Computed values

When thermal ALD of TiSi2 on Si-terminated C54-TiSi2(111) from Ti(N(CH3)2)2Cl2, then SiH3Cl (doses: 10 Pa for 2 s then 100 Pa for 10 s, with 5 s purges) is calculated with a mean-field microkinetic model on rev-vdW-DF2 (worse than guessing on published processes) (remark: this model missed its lab check; growth from the precursor alone may be false; the model has no sink for the precursor's carbon, so any that stays limits growth; some by-products' volatility is assumed; saturation is unsure, as dense layers rebuild the surface; no growth of TiSi2, with solid SiC favoured; that may be false, as this functional puts deposition too far uphill; the precursor alone deposits more if its residues can form a compound), the net Si growth per cycle (300 °C) is 0.00 atoms/nm², the net Ti growth per cycle (300 °C) is 0.00 atoms/nm², the net Si growth per cycle (400 °C) is 0.0075 atoms/nm² and the net Ti growth per cycle (400 °C) is 0.00 atoms/nm².